When a free-standing (001) slab of monoclinic (P21/c) HfO2 with 2 cation layers (F substituted for O at 2 F per O, 2 O replaced per 26 Å² on each face) is calculated with r2SCAN on r2SCAN+rVV10 geometries (remark: not checked against measurements; the bare film is only metastable), the E(products) − E(reactants) per O replaced by 2 F when the clean slab reacts with HF and liberates H2O is -2.570 eV.
When a free-standing (112) slab of tetragonal (P42/nmc) ZrO2 with 8 cation layers (hkl in the 3.6 × 3.6 × 5.2 Å cell setting, 4 H2O/37 Å² adsorbed on each face) is calculated with one-shot HSE06 on r2SCAN+rVV10 orbitals and geometries (remark: the same calculation in r2SCAN+rVV10 missed its lab check; the bare film is only metastable; it may have no barrier to the lower form; only metastable), the reaction energy per H2O taken up by the bare film (negative if exothermic) is -1.111 eV.
When a free-standing (101) slab of tetragonal (P42/nmc) Hf0.5Zr0.5O2 with 5 cation layers (hkl relative to a 3.6 Å × 3.6 Å × 5.2 Å cell, alternating Hf and Zr cation planes, each surface covered with 2 H2O per 45 Å² cell) is calculated with r2SCAN+rVV10 (remark: this method missed its lab check; the bare film is only metastable; it may have no barrier to the lower form; only metastable), the reaction energy per H2O taken up by the bare film (negative if exothermic) is -1.518 eV.